## CaAuZn2Sn (Fmm2)
HISS+SOC results
density of electronic states g(E) within roughly 0.4 eV on either side of the Fermi level: 0.376 states/eV per atom

## monoclinic Nb5Rh (P2/m, #10)
r2SCAN results
density of electronic states g(E) within roughly 0.4 eV on either side of the Fermi level: 0.815 states/eV per atom

## monoclinic CuWS4 (P2/c, #13)
r2SCAN results
density of electronic states g(E) within roughly 0.4 eV on either side of the Fermi level: 0.475 states/eV per atom

## tetragonal LaIrGe (P4/nmm, #129)
r2SCAN results
density of electronic states g(E) within roughly 0.4 eV on either side of the Fermi level: 0.613 states/eV per atom
maximum zone-centre phonon frequency ω_max of the modelled cell: 228.9 cm⁻¹

## monoclinic AlB3Sb3As (Pm, #6)
LDA results
density of electronic states g(E) within roughly 0.4 eV on either side of the Fermi level: 0.108 states/eV per atom

## YAg4Zn2 (I4/mmm)
LDA results
density of electronic states g(E) within roughly 0.4 eV on either side of the Fermi level: 0.412 states/eV per atom

## monoclinic La3Y3Bi3Te2Se (Cm, #8), at 3 GPa
LDA results
density of electronic states g(E) within roughly 0.4 eV on either side of the Fermi level: 0.475 states/eV per atom

## orthorhombic La3Y3Al2C2 (Fmmm, #69)
WC results
density of electronic states g(E) within roughly 0.4 eV on either side of the Fermi level: 0.684 states/eV per atom

## tetragonal Ir2Co4AlGa5 (I4/mmm, #139)
WC results
density of electronic states g(E) within roughly 0.4 eV on either side of the Fermi level: 0.462 states/eV per atom
spin polarization near the Fermi level: 12.47 %
highest spin moment of any atom: 0.293 μ_B

## orthorhombic HfVPt2 (Imma, #74)
AM05 results
density of electronic states g(E) within roughly 0.4 eV on either side of the Fermi level: 0.746 states/eV per atom

## V2FeW (P4/mmm)
PBEsol+SOC results
density of electronic states g(E) within roughly 0.4 eV on either side of the Fermi level: 0.938 states/eV per atom

## orthorhombic La2CoNi5Cu4 (Cmmm, #65)
WC results
density of electronic states g(E) within roughly 0.4 eV on either side of the Fermi level: 0.820 states/eV per atom
spin polarization near the Fermi level: -30.31 %
highest spin moment of any atom: 1.237 μ_B

## monoclinic Ba2MgZnAl (Cm, #8)
r2SCAN results
density of electronic states g(E) within roughly 0.4 eV on either side of the Fermi level: 0.671 states/eV per atom
maximum zone-centre phonon frequency ω_max of the modelled cell: 279.6 cm⁻¹
ΔH_mix relative to Ba2Zn2Al (Immm) and Ba2Mg2Al (Immm): 19.46 meV/atom

## orthorhombic ZrVCo (Imma, #74)
HSE06 results
remark: doubtful: it relaxed to a cell whose proportions differ from the given one's by over 8%
density of electronic states g(E) within roughly 0.4 eV on either side of the Fermi level: 0.597 states/eV per atom
arithmetic mean of the Voigt and Reuss shear moduli: 65.28 GPa
aggregate Young's modulus Y (VRH): 174.5 GPa
maximum zone-centre phonon frequency ω_max of the modelled cell: 305.9 cm⁻¹
ΔH_mix relative to V2Co (I4/mcm) and Zr2Co (I4/mcm): -72.04 meV/atom
Poisson's ratio νH in the Hill approximation: 0.336

## VRuIr2O8 (Immm)
PBEsol results
density of electronic states g(E) within roughly 0.4 eV on either side of the Fermi level: 0.516 states/eV per atom
spin polarization near the Fermi level: 16.23 %
highest spin moment of any atom: 0.446 μ_B

## Ti3ZnIn2 (P4/mmm)
BEEF-vdW results
density of electronic states g(E) within roughly 0.4 eV on either side of the Fermi level: 1.009 states/eV per atom

## trigonal SnGe7C4 (P3m1, #156), -0.5% uniaxial strain along [11-20]
AM05 results
density of electronic states g(E) within roughly 0.4 eV on either side of the Fermi level: 0.144 states/eV per atom

## trigonal Rh2CuAl9 (P-3m1, #164)
r2SCAN-L results
density of electronic states g(E) within roughly 0.4 eV on either side of the Fermi level: 0.430 states/eV per atom

## trigonal Zr3PtSe8 (P-3m1, #164), at 3 GPa
r2SCAN+rVV10 results
density of electronic states g(E) within roughly 0.4 eV on either side of the Fermi level: 0.152 states/eV per atom

## trigonal TiMo3Se2Te6 (P3m1, #156), -2% uniaxial strain along [1-100]
r2SCAN+rVV10 results
density of electronic states g(E) within roughly 0.4 eV on either side of the Fermi level: 0.261 states/eV per atom
strain-induced change in total energy: 3.693 meV/atom
σ (uniaxial, tension positive): -2.345 GPa

## hexagonal Mo3GaC2 (P6_3/mmc, #194)
SOGGA11 results
density of electronic states g(E) within roughly 0.4 eV on either side of the Fermi level: 0.676 states/eV per atom

## tetragonal Ti3ZnAlIn (I4/mmm, #139)
r2SCAN+SOC results
density of electronic states g(E) within roughly 0.4 eV on either side of the Fermi level: 0.845 states/eV per atom

## cubic SiC2P4 (Pn-3m, #224)
MS0 results
density of electronic states g(E) within roughly 0.4 eV on either side of the Fermi level: 0.540 states/eV per atom

## Li2CuNi5 (I4/mmm)
PBEsol+SOC results
density of electronic states g(E) within roughly 0.4 eV on either side of the Fermi level: 1.278 states/eV per atom
highest spin moment of any atom: 0.344 μ_B
magnitude of the largest atomic orbital magnetic moment: 0.031 μ_B

## orthorhombic CaCo2SiP (Fmm2, #42)
HSE06 results
density of electronic states g(E) within roughly 0.4 eV on either side of the Fermi level: 0.241 states/eV per atom

## tetragonal Ta6W4CuRh (I4/mmm, #139)
PBEsol results
density of electronic states g(E) within roughly 0.4 eV on either side of the Fermi level: 0.733 states/eV per atom
arithmetic mean of the Voigt and Reuss shear moduli: 77.69 GPa
aggregate Young's modulus Y (VRH): 211.0 GPa
maximum zone-centre phonon frequency ω_max of the modelled cell: 202.4 cm⁻¹
ΔH_mix relative to Ta3W2Cu (P4/mmm) and Ta3W2Rh (P4/mmm): 7.984 meV/atom
Poisson's ratio νH in the Hill approximation: 0.358

## trigonal AuGeBi (P3m1, #156)
rev-vdW-DF2 results
density of electronic states g(E) within roughly 0.4 eV on either side of the Fermi level: 0.478 states/eV per atom

## BaSrFe2O6 (Fm-3m)
LDA results
density of electronic states g(E) within roughly 0.4 eV on either side of the Fermi level: 0.253 states/eV per atom
spin polarization near the Fermi level: -27.79 %
highest spin moment of any atom: 2.514 μ_B

## monoclinic SnCd5S2Te4 (Cm, #8), on the lattice of SnGe5S2Te4
r2SCAN results
density of electronic states g(E) within roughly 0.4 eV on either side of the Fermi level: 0.158 states/eV per atom

## tetragonal Ir10NiAg (I4/mmm, #139)
TM results
density of electronic states g(E) within roughly 0.4 eV on either side of the Fermi level: 1.011 states/eV per atom

## SiPt (Pm-3m)
WC results
density of electronic states g(E) within roughly 0.4 eV on either side of the Fermi level: 0.370 states/eV per atom

## trigonal WTiSe3Te (P3m1, #156), -4.5% biaxial strain in the (0001) plane, other dimensions held
rVV10 results
density of electronic states g(E) within roughly 0.4 eV on either side of the Fermi level: 0.445 states/eV per atom
strain-induced change in total energy: 45.86 meV/atom
direction-averaged in-plane stress σip (positive for tension): -7.532 GPa